{"formula": "ZnTi4N3", "sg": "#63", "case": "(190) facet", "xc": "r2SCAN meta-GGA", "work function [eV]": 3.31}
{"formula": "Zr8C2N3", "sg": "#12", "case": "(11-1) facet", "xc": "r2SCAN meta-GGA", "work function [eV]": 3.32}
{"formula": "Nb2Ga4C5", "sg": "#166", "case": "(0001) facet", "xc": "r2SCAN meta-GGA", "work function [eV]": 3.50}
{"formula": "Ta6Nb5", "sg": "#12", "case": "(51-1) facet", "xc": "r2SCAN+rVV10", "work function [eV]": 4.82}
{"formula": "PdAu3", "sg": "#139", "case": "(112) facet", "xc": "r2SCAN+rVV10", "work function [eV]": 5.27}
{"formula": "orthorhombic YNiO3", "case": "(121) facet", "xc": "r2SCAN meta-GGA", "work function [eV]": 5.91}
{"formula": "ScIrGe", "sg": "Pnma", "case": "(112) surface", "xc": "r2SCAN meta-GGA", "work function [eV]": 4.19}
{"formula": "Ti3ZnO", "sg": "P4/mbm", "case": "(201) surface", "xc": "DFT (PBEsol)", "work function [eV]": 4.26}
{"formula": "Sm2Pd2In", "sg": "P4/mbm", "case": "(211) surface", "xc": "r2SCAN meta-GGA", "work function [eV]": 3.42}
{"formula": "Pd5GeSb", "sg": "P4/mmm", "case": "(312) surface", "xc": "r2SCAN meta-GGA", "work function [eV]": 4.62}
{"formula": "SrCaZn", "sg": "#129", "case": "(001) facet", "xc": "r2SCAN meta-GGA", "work function [eV]": 2.78}
{"formula": "Sm2TlTe", "sg": "#225", "case": "(321) facet", "xc": "r2SCAN meta-GGA", "work function [eV]": 3.32}
{"formula": "NiRh2Se4", "sg": "#12", "case": "(40-1) facet", "xc": "r2SCAN+rVV10", "work function [eV]": 5.25}
{"formula": "WAlB MAB phase", "case": "(010) facet", "xc": "r2SCAN meta-GGA", "work function [eV]": 3.37}
{"formula": "NdScGe", "sg": "#139", "case": "(001) facet", "xc": "r2SCAN meta-GGA", "work function [eV]": 2.41}
{"formula": "V5C2", "sg": "#12", "case": "(11-1) facet", "xc": "r2SCAN meta-GGA", "work function [eV]": 3.91}
{"formula": "Sc4Zn", "sg": "C2/m", "case": "(001) surface", "xc": "DFT (PBEsol)", "work function [eV]": 3.47}
{"formula": "4H hexagonal perovskite BaRhO3", "case": "(11-20) facet", "xc": "r2SCAN meta-GGA", "work function [eV]": 4.73}
{"formula": "Na7Cd5", "sg": "#12", "case": "(201) facet", "xc": "r2SCAN+rVV10", "work function [eV]": 2.56}
{"formula": "FeCo3Al2", "sg": "#123", "case": "(102) facet", "xc": "r2SCAN+rVV10", "work function [eV]": 4.49}
{"formula": "Hf6CN2", "sg": "P-31m", "case": "(10-10) surface", "xc": "r2SCAN meta-GGA", "work function [eV]": 3.30}
{"formula": "Ti3Mn", "sg": "#71", "case": "(013) facet, no spin", "xc": "r2SCAN meta-GGA", "work function [eV]": 3.81}
{"formula": "ordered ZrIn0.8Al0.2", "sg": "#83", "case": "(121) facet", "xc": "r2SCAN meta-GGA", "work function [eV]": 4.14}
{"formula": "Nb4CrSi3", "sg": "#140", "case": "(112) facet, no spin", "xc": "DFT (PBEsol)", "work function [eV]": 4.02}